Calculations on MgCdZnSe₃ (space group Cm) with r2SCAN yield a ΔHf of -1.02 eV/atom.
Calculations on Na3LiH4S4 (space group P1) with r2SCAN yield a ΔHf of -0.83 eV/atom.
With r²SCAN+rVV10, we obtain for B₇AlN₄P₄ (space group P3m1) (remark: doubtful: it includes the strain energy of another functional's geometry) a ΔHf of -0.52 eV/atom.
Calculations on Mg₂NiZn (space group Fm3̄m) with vdW-DF-C09 yield a ΔHf of -0.08 eV/atom.
Calculations on CaLaNi₂As₂ (space group P3̄m1) with r²SCAN+rVV10 yield a ΔHf of -1.06 eV/atom.
Calculations on Fr₂KYI₆ (space group Fm3̄m) with PBEsol yield a ΔHf of -1.64 eV/atom.
With optB86b-vdW, we obtain for CoPd3Si8 (space group Cmmm) a ΔHf of -0.25 eV/atom.
With LDA, we obtain for CsTlIn2I4 (space group P2/m) (remark: doubtful: it includes the strain energy of another functional's geometry) a ΔHf of -0.91 eV/atom.
With r2SCAN, we obtain for Au5InSb (space group P4/mmm) a ΔHf of -0.02 eV/atom.
Calculations on Cd3Hg3Se2Te4 (space group Cm) with r2SCAN yield a ΔHf of -0.42 eV/atom.
With r2SCAN, we obtain for LaTiSi (space group P4/nmm) a ΔHf of -0.62 eV/atom.
With r2SCAN, we obtain for IrPdIn (space group C2/m) a ΔHf of -0.15 eV/atom.
Calculations on ordered PbS₀.₂₅Se₀.₇₅ (space group Pmmm) with r2SCAN yield a ΔHf of -0.68 eV/atom.
With BEEF-vdW, we obtain for Nb₂Pd₂LiAg (space group Amm2) a ΔHf of 0.06 eV/atom.
With PET-OMat-S (machine-learned potential), we obtain for YCu2Al3 (space group P6/mmm) a ΔHf of -0.44 eV/atom.
With RPA@r²SCAN, we obtain for TiIrRhCd (space group F-43m) a ΔHf of -0.53 eV/atom.